DFT results

SiH₄ adsorbate on the silicon-terminated (111) face of C54-structured TiSi₂ already covered by 8.8 additional silicon atoms per square nanometer, supercell area of 1.36 nm²
functional: RPBE//rev-vdW-DF2
remark: the same calculation in rev-vdW-DF2 missed its lab check on clean surfaces
adsorption energy (negative if bound): 0.13 eV

AsH3 adsorbed on Ir(111), with a quarter layer of O in fcc hollows (2×2), coverage 0.98 per nm², intact
functional: r2SCAN+rVV10
remark: not checked against measurements
adsorption energy (negative if bound): -1.83 eV

Si substituting for Co at the coincidence interface of B20 CoSi(001) with Ru(0001), interfacial area of 0.96 nm² per antisite, 5:15 surface-cell matching, rotated 11.6°, strains of 2.5% and -1.4% applied to Ru
functional: DFT (r2SCAN)
remark: this method missed its lab check; an idealized interface, with no sites tried inside the Ru; the host has moments that may be an artifact; the interface was relaxed in a higher electronic state; the conductor would break within itself first
Rice-Wang change in the work of separation per antisite atom (negative if embrittling) (antisite atom on the CoSi fracture surface): 0.23 eV
change in the work of separation per area (antisite atom on the CoSi fracture surface): 0.04 J/m²

β-Ga₂O₃, arsenic substituting for oxygen (AsO), 3-coordinated O site shared by two Ga tetrahedra, net charge -1, arsenic shifted off the lattice site, phonon–carrier scattering omitted, N_defect = 1×10^20 cm^-3
functional: r2SCAN + T-matrix and Boltzmann transport
remark: this method missed its lab check on dopants that give free carriers; the defect's scattering is probably a little low; the longest shear waves are probably too slow
mean phonon-defect scattering rate (1 THz): 1.5 ns⁻¹

aqueous conversion of [Hf(C3H2O4)(OH)3(H2O)]⁻ (distorted octahedral, singlet, ligand bound by 2 carboxyl O) to [Hf(C3H2O4)(OH)3(H2O)2]⁻ (octahedral, singlet, ligand bound by 1 carboxyl O), balanced by liquid water; ligand, in any protonation state: malonate
functional: ωB97M-V/SMD//B3LYP-D4 with no outer waters
remark: not checked against measurements
standard Gibbs energy change at 25 °C: 21.3 kJ/mol

BeO [P6₃mc, hexagonal], shear displacement of 1/3[1̄21̄0] across the (101̄0) slip plane, glide-plane interlayer distance 1.54 Å, biaxially stretched by 2% parallel to the slip plane
functional: DFT (r2SCAN)
remark: not checked against measurements
unstable stacking fault energy (also relaxed sideways): 2422 mJ/m²
fraction of the slip at the energy's maximum (also relaxed sideways): 0.5

amorphous In-Ga mixed oxide with a molar In-to-Ga ratio of 1:1, O atom (bonded to 3 In; to 3 In and 1 Ga without the defect; 3.04 Å from the defect) at an O vacancy holding one H (charge -1; as H on metal; the missing O was bonded to 4 In; nearest metals In at 2.1 Å, In at 2.3 Å, In at 2.3 Å, In at 2.6 Å and Ga at 3.1 Å)
functional: HSE06 on r2SCAN geometries
remark: such values missed their lab check; a learned potential made the glass; it may ionize in a larger cell; metals trap two of the electrons, and in HSE06 such forms are almost never as stable as charge +1
quadrupole coupling C_Q of ¹⁷O: 4.12 MHz

gas-phase reaction SeHMe → SeH + Me
functional: a collision-limit estimate on ωB97M-V//PBE0-D3(BJ)
remark: not checked against measurements
log10 of an upper bound on the high-pressure rate constant in s⁻¹ (200 °C): -11.9
log10 of an upper bound on the high-pressure rate constant in s⁻¹ (300 °C): -6.8
log10 of an upper bound on the high-pressure rate constant in s⁻¹ (400 °C): -3.3